{"formula": "monoclinic HfO₂", "case": "Na_Hf center, total magnetic moment 2 μB for q = +1 and 1 μB for q = 0", "xc": "DFT-HSE06", "remark": "the same atoms are lower as another defect; such energies were too low in their lab check", "vertical emission energy for radiative electron capture at charge state +1 [eV]": 3.53}
{"formula": "beta-Si₃N₄", "sg": "P6₃/m", "case": "Ag_Si center, total magnetic moment 2 μB for q = -1 and 1 μB for q = -2", "xc": "DFT-r2SCAN", "remark": "such energies were too low in their lab check", "vertical emission energy for radiative electron capture at charge state -1 [eV]": 2.93, "E_abs for electron photoemission to the conduction band from q = -2 (vertical) [eV]": 3.98, "vertical luminescence energy for valence-band hole capture, initial defect charge -2 [eV]": 1.01, "vertical optical ionization energy, hole to the valence band, initial charge state -1 [eV]": 2.06}